Calculated properties

r2SCAN ΔSCF on r2SCAN+rVV10 geometries gives a surface Hf atom (bonded to 3 O and 4 F, and to F of the adsorbate; 2.2 Å below the adsorbate-free surface's top heavy atom) beside intact adsorbed hexafluorobutadiene on fluorinated m-HfO2(-111) slab with 18.3 F atoms per nm² of surface (coverage 0.76 per nm²) (remark: its lab check passed, but had no case like this; the surface is metastable, as it has a lower form; less sure, as electrons probably drifted into a level that the hole pulls down; less sure for a transition metal in a compound) a Hf 4f7/2 CLS relative to the substrate component of 1.00 eV and a Hf 4f7/2 core-level shift from the substrate line (final-state part only) of 0.23 eV. HSE06 ΔSCF on r2SCAN+rVV10 geometries predicts that a Hf atom (in C13H17HfO; bonded to O and 10 C, and to Cl of the surface) of reacted Hf(MeCp)2Me(OMe) (split into C13H17ClHfO (with Cl from the slab, with no bond to the surface) and CH3 (on Si)) on Si(100)-(2×1):Cl with Cl–Si–Si–Cl dimers (coverage 0.42 per nm²) (remark: not checked against measurements; other products may be lower; less sure for a transition metal in a compound) has a core-level Hf 4f7/2 binding-energy shift (relative to Hf bonded to O and 11 C in gaseous Hf(MeCp)2Me(OMe)) of 0.20 eV. r2SCAN ΔSCF on r2SCAN+rVV10 geometries predicts that a Hf atom (bonded to 4 N, and to 2 Ge of the surface) of intact adsorbed Hf(NMe2)4 on clean p(2×2)-reconstructed Si0.5Ge0.5(100) surface with asymmetric dimers (coverage 0.82 per nm²) (remark: not checked against measurements; one random arrangement of the alloy; a bond of the surface opens; less sure, as electrons probably drifted into a level that the hole pulls down; less sure for a transition metal in a compound) has a change in hafnium 4f7/2 binding energy from Hf bound to 4 N in tetrakis(dimethylamino)hafnium gas of 0.65 eV and a core-hole screening contribution to the Hf 4f7/2 BE shift, referenced to Hf bonded to 4 N in gaseous tetrakis(dimethylamino)hafnium of -2.08 eV. HSE06 ΔSCF on r2SCAN+rVV10 geometries predicts that a Hf atom (in C6H17HfN2O; bonded to 2 N and O, and to 2 O of the surface) of the adsorbed product of the step O-Hf(NEtMe)3* + H2O → O-Hf(NEtMe)2(OH)* + HNEtMe (earlier: Hf(NEtMe)4 binds at O-H and loses NEtMe as HNEtMe) on Ta2O5 (amorphous, 4.7 surface OH per nm²) (coverage 0.79 per nm²) (remark: not checked against measurements; one small patch, and a learned potential made the glass; the surface is metastable, as it has a lower form; the product may have lower forms; less sure for a transition metal in a compound) has a Hf 4f7/2 core-level shift with respect to Hf bound to 4 N in gas-phase TEMAH of 0.33 eV. r2SCAN ΔSCF on r2SCAN+rVV10 geometries gives a Hf atom (bonded to 4 F, and to 3 O of the surface) of intact adsorbed HfF4 on OH-terminated anatase TiO2(001) (4.7 terminal OH nm⁻²) (coverage 0.78 per nm²) (remark: not checked against measurements; the real surface's full reconstruction is left out; less sure for a transition metal in a compound) a Hf 4f7/2 binding energy shift relative to Hf bonded to 4 F in gas-phase HfF4 of -2.39 eV, an initial-state contribution to the hafnium 4f7/2 chemical shift from hafnium with 4 bonded fluorine neighbours in HfF4 vapour of -0.06 eV and a final-state component ΔE_final of the Hf 4f7/2 shift from Hf bonded to 4 F in HfF4 gas of -2.33 eV. PBEsol ΔSCF on r2SCAN+rVV10 geometries gives a Hf atom (in C6H17HfN2O; bonded to O and 2 N, and to 3 O of the surface) of the adsorbed product of the step O-Hf(NEtMe)3* + H2O → O-Hf(NEtMe)2(OH)* + HNEtMe (earlier: Hf(NEtMe)4 binds at O-H and loses NEtMe as HNEtMe) on InGaZnO4 (amorphous, 6.9 surface OH per nm²) (coverage 0.86 per nm²) (remark: not checked against measurements; one small patch, and a learned potential made the glass; the surface is metastable, as it has a lower form; the product may have lower forms; less sure for a transition metal in a compound) a Hf 4f7/2 core-level shift with respect to Hf bound to 4 N in gas-phase TEMAH of 0.24 eV. HSE06 ΔSCF on r2SCAN+rVV10 geometries gives a Hf atom (bonded to 4 N, and to N of the surface) of intact adsorbed Hf(NMe2)4 on clean (10-10) surface of β-Si3N4 (coverage 0.76 per nm²) (remark: not checked against measurements; at best metastable, as a reacted form is lower; a bond of the surface opens; less sure, as electrons probably drifted into a level that the hole pulls down; less sure for a transition metal in a compound) a change in hafnium 4f7/2 binding energy from Hf bound to 4 N in tetrakis(dimethylamino)hafnium gas of 2.53 eV. PBEsol ΔSCF on r2SCAN+rVV10 geometries predicts that a Hf atom (in a molecule with no bond to the surface; bonded to 4 O) of intact adsorbed Hf(OMe)4 on α-cristobalite SiO2(101) with 2.4 OSiMe3 and 2.4 OH per nm² (coverage 0.61 per nm²) (remark: not checked against measurements; one of several forms of this termination; less sure for a transition metal in a compound) has a core-level Hf 4f7/2 binding-energy shift relative to Hf bonded to 4 O in gaseous Hf(OMe)4 of -0.40 eV.